Calculations on V(Sb)⁰ in Th₃Sb₄ [I4̄3d, No. 220] (supercell of 28 atoms) with DFT (r2SCAN) yield an average outward breathing displacement of the defect's nearest neighbours of 0.021 Å and a displacement d_max of the most displaced host atom of 0.200 Å.

Calculations on MgMoF6 [C2/m] with DFT (LDA) yield a magnetization M of 0.2 μB/atom.